Q: What does LAK + Boltzmann transport with a constant relaxation time give for BiPdTe [P2$_1$3] (r2SCAN structure) (remark: the same calculation in r2SCAN missed its lab check on Hall coefficients for a constant mean free path; without dispersion, so weakly bound layers or chains may lie too far apart; the mean Hall coefficient's sign depends on the scattering that is assumed)?
A: The initial slope dρ_H/dB of the ordinary Hall resistivity at 295 K (negative if electron-like) is -2.05 ×10⁻¹⁰ m³/C.

Q: What does LAK + Boltzmann transport with a constant mean free path give for TiSnSb [Fddd] (r2SCAN structure, axes a < b < c) (remark: the same calculation in r2SCAN missed its lab check; the mean Hall coefficient's sign depends on the scattering that is assumed)?
A: The weak-field ordinary Hall coefficient at 295 K with the magnetic field along the a axis is 4.82 ×10⁻¹⁰ m³/C, the low-field ordinary Hall constant at 295 K for a field applied along the b direction (positive if hole-like) is -1.23 ×10⁻¹⁰ m³/C, the ordinary part of the weak-field Hall coefficient at 295 K for H//c (R$_H$ < 0 if electron-like) is 2.86 ×10⁻¹⁰ m³/C and the directionally averaged low-field Hall coefficient R$_0$ at T = 295 K is 2.15 ×10⁻¹⁰ m³/C.

Q: What does HSE06 + Boltzmann transport with a constant mean free path give for TiOsP [P$\bar{6}$2m] (r2SCAN structure) (remark: the same calculation in r2SCAN missed its lab check; a component's sign depends on the scattering that is assumed; so anisotropic that a polycrystal's value can lie far from the mean)?
A: The weak-field ordinary Hall coefficient at 295 K with the magnetic field along the a axis is 2.39 ×10⁻¹⁰ m³/C, the ordinary part of the weak-field Hall coefficient at 295 K for H//c (R$_H$ < 0 if electron-like) is 9.04 ×10⁻¹⁰ m³/C and the directionally averaged low-field Hall coefficient R$_0$ at T = 295 K is 4.61 ×10⁻¹⁰ m³/C.

Q: What does r2SCAN+SOC + Boltzmann transport with a constant relaxation time give for Pd$_5$Al$_3$ [Pbam] (r2SCAN structure, axes c < a < b) (remark: the same calculation in r2SCAN missed its lab check on Hall coefficients for a constant mean free path; a component's sign depends on the scattering that is assumed)?
A: The weak-field ordinary Hall coefficient at 295 K with the magnetic field along the a axis is 0.327 ×10⁻¹⁰ m³/C, the low-field ordinary Hall constant at 295 K for a field applied along the b direction (positive if hole-like) is -1.41 ×10⁻¹⁰ m³/C, the ordinary part of the weak-field Hall coefficient at 295 K for H//c (R$_H$ < 0 if electron-like) is -3.63 ×10⁻¹⁰ m³/C and the directionally averaged low-field Hall coefficient R$_0$ at T = 295 K is -1.57 ×10⁻¹⁰ m³/C.